transition-state theory on PBEsol predicts that a single Cu adatom at an Mn-substituted close-packed step of Cu(100), with every second edge atom replaced by Mn (remark: the same calculation in r2SCAN+rVV10 missed its lab check on barriers; the added element's arrangement is assumed) has a terrace hopping rate per path at 25 °C of 51 s⁻¹, a terrace hopping rate per path at 100 °C of 7800 s⁻¹, a terrace hopping rate per path at 250 °C of 2.4e+06 s⁻¹ and a terrace hopping rate per path at 400 °C of 5.7e+07 s⁻¹. transition-state theory on RPBE with PBEsol's prefactor predicts that a single Ir adatom at an Mn-substituted B-type step of Ir(111), with every second edge atom replaced by Mn (remark: the same calculation in r2SCAN+rVV10 missed its lab check on barriers; the adatom is metastable, as it's lower once it enters or rearranges the surface; the added element's arrangement is assumed) has a terrace hopping rate per path at 25 °C of 2.1e+06 s⁻¹, a terrace hopping rate per path at 100 °C of 3.6e+07 s⁻¹, a terrace hopping rate per path at 250 °C of 8.7e+08 s⁻¹ and a terrace hopping rate per path at 400 °C of 5.1e+09 s⁻¹. transition-state theory on r2SCAN+rVV10 with PBEsol's prefactor gives a single Rh adatom at an Si-substituted B-type step of Rh(111), with every second edge atom replaced by Si (remark: this method missed its lab check on barriers; the slab's magnetism may be an artefact; the added element's arrangement is assumed) a terrace hopping rate per path at 25 °C of 1.5e+09 s⁻¹, a terrace hopping rate per path at 100 °C of 6.4e+09 s⁻¹, a terrace hopping rate per path at 250 °C of 3.4e+10 s⁻¹ and a terrace hopping rate per path at 400 °C of 8.7e+10 s⁻¹.